Computed values

r2SCAN+D3(BJ) run on monoclinic Al4In2Se3S3 (space group Cm) finished: density = 3.691 g/cm³, mean distance to the nearest neighbour = 2.398 Å, lattice constant a = 17.18 Å, lattice constant b = 3.706 Å, lattice constant c = 9.783 Å, β of the conventional cell = 104.3 °
r²SCAN run on rhombohedral Al7NP3As3 (space group R3m) finished: density = 3.089 g/cm³, mean distance to the nearest neighbour = 2.294 Å, lattice constant a = 3.837 Å, lattice constant c = 65.86 Å, mean distance from the Al site to its first shell of neighbours = 2.351 Å
HSE run on cubic TiMg6O8 (space group Fm-3m), -1.5% uniaxial strain along [001] finished: density = 3.600 g/cm³, mean distance to the nearest neighbour = 2.014 Å, shortest distance from O to its first shell of neighbours = 1.935 Å, longest distance from O to its first shell of neighbours = 2.121 Å, mean transverse strain = 0.416 %
r²SCAN run on hexagonal SnRu4N2O (space group P-6m2) finished: density = 9.793 g/cm³, mean distance to the nearest neighbour = 2.193 Å, lattice constant a = 3.160 Å, lattice constant c = 11.12 Å, mean distance from the Ru site to its first shell of neighbours = 2.188 Å
r²SCAN run on monoclinic LuYO4 (space group C2/m) finished: density = 7.262 g/cm³, mean distance to the nearest neighbour = 1.969 Å, lattice constant a = 13.32 Å, lattice constant b = 3.653 Å, lattice constant c = 6.757 Å, β of the conventional cell = 114.2 °
r²SCAN run on tetragonal Mn3Nb2Sc (space group P4/mmm) finished: density = 6.355 g/cm³, mean distance to the nearest neighbour = 2.734 Å, lattice constant a = 3.279 Å, lattice constant c = 9.616 Å, mean distance from the Sc site to its 8 nearest neighbours = 3.041 Å
r²SCAN run on tetragonal Ga7As6P (space group I-4m2) finished: density = 5.135 g/cm³, mean distance to the nearest neighbour = 2.436 Å, lattice constant a = 3.988 Å, lattice constant c = 39.39 Å, mean distance from the P site to its 4 nearest neighbours = 2.394 Å
r²SCAN run on hexagonal CuPdTa (space group P-6m2) finished: density = 13.27 g/cm³, mean distance to the nearest neighbour = 2.568 Å, lattice constant a = 4.337 Å, lattice constant c = 2.696 Å, mean distance from the Pd site to its 11 nearest neighbours = 2.724 Å
r²SCAN run on rhombohedral Al3Ga4Sb7 (space group R3m) finished: density = 4.939 g/cm³, mean distance to the nearest neighbour = 2.661 Å, lattice constant a = 4.351 Å, lattice constant c = 74.56 Å, mean distance from the Sb site to its 4 nearest neighbours = 2.664 Å
r²SCAN run on orthorhombic Ni3Fe6SiGe2 (space group Imm2) finished: density = 8.199 g/cm³, mean distance to the nearest neighbour = 2.445 Å, lattice constant a = 4.027 Å, lattice constant b = 12.08 Å, lattice constant c = 5.701 Å, mean distance from Ge to its 8 nearest neighbours = 2.481 Å
r²SCAN run on tetragonal AgSr2Ba2 (space group P4/mmm) finished: density = 3.460 g/cm³, mean distance to the nearest neighbour = 3.475 Å, lattice constant a = 6.387 Å, lattice constant c = 6.562 Å, mean distance from the Ag site to its 6 nearest neighbours = 3.223 Å
r²SCAN run on Cr2Sn3Ge (space group Amm2) finished: density = 8.466 g/cm³, mean distance to the nearest neighbour = 2.711 Å, lattice constant a = 4.822 Å, lattice constant b = 4.818 Å, lattice constant c = 8.997 Å, mean distance from Sn to its 14 nearest neighbours = 3.040 Å
r2SCAN+rVV10 run on monoclinic WSnS2Se2 (space group Cm) finished: density = 6.385 g/cm³, mean distance to the nearest neighbour = 2.486 Å, lattice constant a = 12.64 Å, lattice constant b = 3.380 Å, lattice constant c = 6.455 Å, β of the conventional cell = 98.24 °
r²SCAN run on orthorhombic Zr3HfC2N2 (space group Pmmm) finished: density = 8.427 g/cm³, mean distance to the nearest neighbour = 2.308 Å, lattice constant a = 3.274 Å, lattice constant b = 4.635 Å, lattice constant c = 6.548 Å, mean distance from the Zr site to its 6 nearest neighbours = 2.320 Å
r²SCAN run on cubic Ba4PoTe3 (space group Pm-3m), +0.8% biaxial strain in the (001) plane finished: density = 5.225 g/cm³, mean distance to the nearest neighbour = 3.542 Å, shortest distance from Ba to its first shell of neighbours = 3.542 Å, longest distance from Ba to its first shell of neighbours = 3.578 Å, strain normal to the (001) plane = -0.207 %
r²SCAN run on orthorhombic TaAgTlKSe4 (space group I222) finished: density = 6.318 g/cm³, mean distance to the nearest neighbour = 2.680 Å, lattice constant a = 6.637 Å, lattice constant b = 8.125 Å, lattice constant c = 8.268 Å, mean distance from the Ag site to its 4 nearest neighbours = 2.730 Å